Cd6TeSe5 (space group P31m, No. 157); WC (remark: doubtful: it includes the strain energy of another functional's geometry); enthalpy of mixing ΔH_mix from the P63mc end members CdSe and CdTe: 4.445 meV/atom